crystal & space group & system & functional & remark & change in the work of rigid separation from the pure host value, per nickel atom [eV] & ideal cleavage strength (rigid separation) [GPa] & relative change in maximum cleavage stress compared with the pristine crystal [%] \\
\hline
Co & P63/mmc & cleavage through a sheet of Ni on Co sites in the (0001) plane, 4.78 Ni per nm² or 1 per 4 primitive cells of the plane, neutral cell, cut between atomic planes 1.98 Å apart & PBEsol & not checked against measurements & -0.08 & 35.9 & -1.2 \\